When the recoil ejection of Si from the surface of bare NiSi(010), in the setting Pnma, whose b is the shortest axis (kick 25° from the outward normal at a random open azimuth to the Si atom, which has 4 Si-Ni and 1 Si-Si bonds to the surface and lies 0.01 Å below the highest atom, 1.13 nm² cell at 0 K, one trajectory after a recoil of 9.137 eV) is calculated with r2SCAN molecular dynamics, the local magnetic moment in the atomic spheres of the Si at 8.03 fs is 0.00 μB, the local magnetic moment in the atomic spheres of the Si at 15.21 fs is 0.00 μB, the local magnetic moment in the atomic spheres of the Si at 22.84 fs is 0.00 μB, the local magnetic moment in the atomic spheres of the Si at 31.05 fs is 0.00 μB, the local magnetic moment in the atomic spheres of the Si at 41.58 fs is 0.30 μB and the local magnetic moment in the atomic spheres of the Si at 54.81 fs is 0.45 μB.